Computed values

With r2SCAN+rVV10, we obtain for RhBr$_{2}$Cl (Fddd) a main component V$_{zz}$ of the EFG tensor at Cl of -20.0 ×10²¹ V/m², a Cl quadrupolar asymmetry parameter η$_{Q}$ of 0.32, a Cl quadrupolar coupling magnitude of 39.6 MHz and a highest pure quadrupole resonance frequency of chlorine of 20.1 MHz.
Calculations on Mn$_{2}$PtO$_{6}$ (P321) with r2SCAN+U yield a conduction-band density-of-states effective mass of 2.2 m_0, an electron effective density of states (Nc) at 300 K of 8.4e+19 cm^-3, an energy separation to the next conduction band of the same spin of 0.05 eV, a spin splitting between the conduction band edges of 0.23 eV, an effective mass (holes) of 6.1 m_0 and a hole DOS effective mass of 6.0 m_0.
With r2SCAN+rVV10, we obtain for C$_{9}$H$_{12}$N$_{2}$O$_{5}$ (P2$_{1}$) a cell volume per atom of 7.9 Å3/atom.
With DFT (r2SCAN), we obtain for La$_{2}$Ir$_{3}$GaAl$_{4}$ (P$\bar{4}$m2) a D(E$_{F}$) of 0.68 per eV per atom.